Computed values

monoclinic hafnium oxide in No. 14, defect pair of W on the Hf site and the O vacancy, charge -2, spin 1, on the O site with 3 Hf at a mean 2.08 Å, about C1 symmetry, nucleus: Hf with 6 O at 2.07 to 2.40 Å and 1 W at 2.77 Å, 2.77 Å from the atom with the most spin by PBEsol on HSE06 geometries (remark: the ground state is unsure) → net spin within the atom's Voronoi cell 0.126 electrons
zinc blende silicon carbide, Mo on the Si site, 3C polytype, charge 0, spin 1, about Td symmetry, nucleus: Si with 4 C at 1.87 to 1.89 Å, 3.12 Å from the atom with the most spin, mean of 12 alike by DD-PBE0 on HSE06 geometries → net spin within the atom's Voronoi cell 0.019 electrons